First-principles data

Within detailed balance with unit sticking on r²SCAN+rVV10//rev-vdW-DF2, a CH2CHCHCCH2 surface species on NiSi(010) with Ni and Si in the outermost layer (axis lengths b < a < c) (remark: the same calculation in rev-vdW-DF2 missed its lab check on binding energies) is found to have a log10 of the desorption rate constant in s⁻¹ (200 °C) of -21.2, a log10 of the desorption rate constant in s⁻¹ (300 °C) of -14.0 and a log10 of the desorption rate constant in s⁻¹ (400 °C) of -9.0.

Within detailed balance with unit sticking on RPBE//rev-vdW-DF2, AlH3(N(CH3)3) adsorbed on Al/Ni-terminated NiAl(110) (remark: the same calculation in rev-vdW-DF2 missed its lab check on binding energies) is found to have a log10 of the desorption rate constant in s⁻¹ (200 °C) of 6.6, a log10 of the desorption rate constant in s⁻¹ (300 °C) of 8.4 and a log10 of the desorption rate constant in s⁻¹ (400 °C) of 9.6.